Simulation summary

compound & symmetry & case & theory & remark & result \\
\hline
the reaction NH3* + O* → NH2* + OH* on Co(0001) & - & - & RPBE//rev-vdW-DF2 & a lower minimum lies just before the saddle & activation barrier with respect to the separately adsorbed reactants 0.96 eV \\
quartz (silicon dioxide) & P3₂21 & Nb-for-Si substitution, Δμi = 0 for all elements, relative to the elemental phases & rev-vdW-DF2 with HSE06 band edges & not converged with the cell's size; not checked against measurements & E_form (EF at midgap) 1.56 eV; equilibrium charge state for a mid-gap Fermi level 1 e \\
gas-phase reaction Ru(cyclo[CHCHCHCHN])(EtCp) + C6H5OH → Ru(OC6H5)(EtCp) + cyclo[CHCHCHCHNH] & - & second reactant: a molecular model of a phenolic hydroxyl; surface modeled: an oxidised carbon mask, or a resist & ωB97X-D3(BJ) & the new group bends back onto the metal, which a surface may not allow & Ru-O distance (new bond, first product) 2.03 Å; Mayer bond order (MBO) of the newly formed Ru–O bond in the first product 0.56; Hirshfeld stockholder charge on the first product's ruthenium atom 0.33 e \\
monoclinic Hf₀.₅Zr₀.₅O₂, space group P21/c, doped with scandium (6.25% of cation sites) and containing 1.56% compensating oxygen vacancies & - & epitaxial constraint: polar phase (001), biaxial strain -2%, orientation of lowest energy for this phase, 1 SQS, Hf₁₅Zr₁₅Sc₂O₆₃ & r2SCAN+rVV10 & - & average AIM (Bader) charge of Sc 2.10 e; average AIM (Bader) charge of Hf 2.71 e; average AIM (Bader) charge of Zr 2.67 e; average AIM (Bader) charge of O -1.35 e \\
Mo (110), bare & - & reaction MoO2Br2 → MoO2Br* + Br* at a full inhibitor layer of acetylacetone (enol) (bound by Hacac → C5H7O2* + ½ H2; 3.3 per nm²), surface cell area 1.54 nm² & optB88-vdW//r2SCAN+rVV10 & not checked against measurements; the inhibitors move aside, over an unknown barrier & reaction energy from the separated reactants to the adsorbed products -1.05 eV \\
OH-covered Cu₂O(100) (5.6 bridging OH per nm²), a model for native Cu oxide & - & reaction [C4H9S]* + Ru(tmm)(CO)3 → [C4H9S]Ru(tmm)(CO)2* + CO (Ru(tmm)(CO)3 = tricarbonyl(trimethylenemethane)ruthenium) at a full inhibitor layer of butanethiol (bound by BuSH + OH* → C4H9S* + H2O; 5.6 per nm²), less one molecule per cell,, surface cell area 1.43 nm² & r2SCAN+rVV10 & not checked against measurements; from a constrained structure, not a true saddle & energy of the transition state with respect to the separated reactants 3.48 eV; activation barrier from the adsorbed state 4.03 eV \\
a 3-atom Pd cluster on Si(111), with one CH3 on each top Si atom & - & lowest form found, unreacted with the surface & r2SCAN+rVV10 & this method missed its lab check; may include a change of the surface itself; an atom lies within the surface; includes the cost of raising sunken adatoms to the surface; rests on an intact structure that is metastable against reacting with the surface & island binding energy per atom with respect to well-separated adatoms (> 0 if bound) -1.56 eV \\
aqueous conversion of [Zr(C3H3O4)(OH)(H2O)5]²⁺ (dodecahedral, singlet, ligand bound by 2 carboxyl O, protonated at carboxyl O) to [Zr(C3H3O4)(OH)(H2O)4]²⁺ (pentagonal bipyramidal, singlet, ligand bound by 2 carboxyl O, protonated at carboxyl O) & - & balanced by liquid water; ligand, in any protonation state: malonate & ωB97M-V/SMD//B3LYP-D4 with no outer waters & not checked against measurements & standard Gibbs energy difference (products − reactants) at 25 °C -4.4 kJ/mol \\
hafnium dioxide & Pca2₁ & pair made of a F-for-O substitution and a F-for-O substitution, most favourable atomic arrangement for each defect charge & HSE06 hybrid DFT & not checked against measurements & V_rel (q = 0) 2.3 Å^3; strain derivative of the formation energy in charge state 0 under tensile biaxial strain in the (001) plane 11 meV/%; strain derivative of the defect formation energy under uniaxial tension along [100], charge state 0 1 meV/% \\
bare a-InGaZnO₄ surface & - & surface O atom (bonded to Ga and In, and to Ga of the adsorbate; 0.2 Å below the adsorbate-free surface's top heavy atom) beside reacted GaMe3 (split into C2H6Ga (on O) and CH3 (on Ga)), at a coverage of 0.86/nm² & r2SCAN+rVV10 & one small patch, and a learned potential made the glass; other products may be lower & O–Ga bond length 1.85 Å; O–In bond length 2.08 Å; O–Ga(ads) bond length 1.93 Å \\
zinc-blende carborundum & - & pair made of an O-for-C substitution and a H interstitial defect, most favourable atomic arrangement for each defect charge & HSE06 hybrid DFT & not checked against measurements & lowest eigenvalue of the elastic dipole tensor in charge state +1, with the Fermi level at the VBM (positive for lattice expansion) 1.2 eV; P2 (principal elastic dipole components ordered P1 ≤ P2 ≤ P3, positive = expansive), q = +1, EF = E_VBM 1.6 eV; P_max(q = +1, EF = E_VBM), largest eigenvalue of the elastic dipole tensor (positive = expansion) 12.7 eV \\
Cr_Mo+V_Se defect complex in free-standing 2H-MoSe₂ single layer & - & - & r2SCAN+rVV10 & not checked against measurements & formation energy when neutral (from bcc Cr, bcc Mo and solid Se) 3.56 eV \\
bare (110)-oriented tungsten surface & - & reacted HfCp2Cl2 (split into C10H9ClHf (on W), H (on W) and Cl (on W)), at a coverage of 0.88/nm² & r2SCAN on r2SCAN+rVV10 geometries & other products may be lower & WF after adsorption 3.26 eV \\
amorphous HfO2 on amorphous In2O3 & - & Hf atom (bonded to 5 O at 1.97 to 2.46 Å and 1 N at 2.05 Å; bonded to the added N; 0.9 Å into the amorphous HfO2 from the interface) at an O vacancy with added NH (charge +4; 1.3 Å into the amorphous In2O3 from the interface) in a stack & PBEsol ΔSCF on HSE06 geometries & atoms' shifts narrowly missed their lab check; one small model of the interface; includes a wider rearrangement of the stack; atoms move off their sites; the passivant doesn't stay bonded at the defect; the frozen core made Hf's shifts 21% too large in test molecules & Hf 4f core-electron binding energy shift (ΔCEBE), zeroed at the interior average of the amorphous HfO₂ film without the defect 0.23 eV; initial-state term of the Hf 4f XPS chemical shift, measured from the mean peak position within the amorphous HfO₂ layer of the model without the defect 0.49 eV; core-hole screening part of the hafnium 4f XPS peak shift from the mean position inside the defect-free amorphous HfO₂ layer -0.26 eV \\
cassiterite (stannic oxide) & - & O vacancy, most favourable atomic arrangement for each defect charge & HSE06 hybrid DFT & not checked against measurements & P_min (q = 0), lowest principal value of the elastic dipole tensor Pij (P > 0 for expansion) -1.8 eV; intermediate eigenvalue of the elastic dipole tensor in charge state 0 (positive for lattice expansion) 0.1 eV; largest principal value of the elastic dipole tensor in charge state 0 (positive for lattice expansion) 4.8 eV \\
β-trisilicon tetranitride & P6₃/m & pair made of an O interstitial defect and an O interstitial defect, q = -2, 3-fold coordinated N site, host N–Si bond lengths 1.73–1.74 Å & r2SCAN meta-GGA & such values missed their lab check & initial-state N 1s ΔBE referenced to the defect-free host (1 atom, distance to defect center 2.9 Å, algebraic maximum over 3 nonequivalent sites at that distance) 0.03 eV; initial-state ΔEB(N 1s), defective minus perfect crystal, for a single atom 3.0 Å from the defect centre (lower signed value of 2 site types there) -2.21 eV; initial-state N 1s core-level binding energy shift relative to the pristine crystal for an atom 3.0 Å from the defect center (higher value of 2 inequivalent site types at that distance) -1.69 eV; initial-state ΔEB(N 1s), defective minus perfect crystal, for a single atom 3.1 Å from the defect centre (lower signed value of 2 site types there) -1.42 eV; initial-state N 1s core-level binding energy shift relative to the pristine crystal for an atom 3.1 Å from the defect center (higher value of 2 inequivalent site types at that distance) -1.30 eV; initial-state chemical shift of the silicon 2p binding energy for one atom 3.1 Å from the centre of the defect, referenced to the perfect lattice -1.06 eV \\
a free-standing (001) film of 4 cation layers cut from polar orthorhombic (Pca21) Hf0.5Zr0.5O2 & - & polar axis c, Hf and Zr in alternate planes, in-plane lattice relaxed, with areas as cut, bare, faces named by its polarization as cut & r2SCAN on r2SCAN+rVV10 geometries & not checked against measurements & total energy of the corresponding bulk phase relative to the bulk m-phase (P21/c) 55.3 meV per cation \\
IrH(PF₃)₂/Ir(111) adsorption system & - & - & optB88-vdW//rev-vdW-DF2 & the same calculation in rev-vdW-DF2 missed its lab check; some starts fell apart, so it may be short-lived & formation energy relative to Ir(s), HF(g), PH₃(g) and H₂(g) -5.75 eV \\
an O vacancy near the interface of amorphous Al2O3 on amorphous In3GaZn2O8 & - & 4.2 Å into the amorphous In3GaZn2O8 from interface 2, at a site bonded to 3 In & HISS & one site in one model; one charge is only metastable; the glass itself may hold the carrier; the defect moves or rebonds away from this site; not converged with the cell's size; a lower structure may be missing; the same calculation in HSE06 missed its lab check & Fermi level above the amorphous In₃GaZn₂O₈ VBM at which charge states +2 and 0 have equal formation energy 3.45 eV \\
aqueous half-reaction [VO3Cl]²⁻ + H2O + H⁺ + e⁻ ⇌ [VOCl(OH)3]²⁻ & - & - & ωB97M-V/SMD//B3LYP-D4 with no outer waters & this method missed its lab check; the method's mean absolute error on like measurements is 0.49 V & standard reduction potential vs. SHE 0.63 V \\
aqueous [Ti(SO4)2(H2O)4] & - & pentagonal bipyramidal, singlet, ligand bound by 3 sulfuryl O; ligand, in any protonation state: sulfate & B3LYP-D4/C-PCM with no outer waters & - & shortest bond length from Ti to the ligand's sulfuryl O 1.809 Å; longest bond length from Ti to the ligand's sulfuryl O 2.024 Å; d_min(Ti–OH2) 2.091 Å; largest Ti–Ow bond distance 2.123 Å \\
the reaction Al(CH3)2F* → Al(CH3)2* + F* on Al/Rh-terminated RhAl(110) & - & - & rev-vdW-DF2 & this method missed its lab check & forward barrier Ea,fwd, referenced to the adsorbed reactant 0.88 eV; ETS relative to the gas-phase reactant -0.83 eV \\
gas-phase reaction Zn(iPr)2 + NH3 → Zn(iPr)(NH2) + C3H8 & - & - & transition-state theory on ωB97M(2)//PBE0-D3(BJ) & not checked against measurements; the barrier from the reactants' complex may be much higher & log10(k_obs/s⁻¹) under pseudo-first-order conditions, 100 Pa co-reactant, 200 °C -10.3; log10(k_obs/s⁻¹) under pseudo-first-order conditions, 100 Pa co-reactant, 300 °C -8.0; log10(k_obs/s⁻¹) under pseudo-first-order conditions, 100 Pa co-reactant, 400 °C -6.5 \\
the gas-phase reaction MgCp(SMe) → MgCp + SMe & - & - & PBE0-D3(BJ) & - & Mg-S bond length to the leaving ligand in the reactant 2.292 Å; Wiberg-Mayer bond order to the leaving group (total) 0.54; relaxed force constant of the breaking bond 159 N/m; Bader charge of the leaving ligand in the reactant -0.81 e; electronic dissociation energy to unrelaxed fragments 319 kJ/mol \\